B1 indium(III) nitride, neutral nitrogen vacancy, 32 atoms/cell by GGA-PBEsol => mean outward shift of the defect site's first shell of neighbours 0.017 Å, largest shift of a host atom 0.017 Å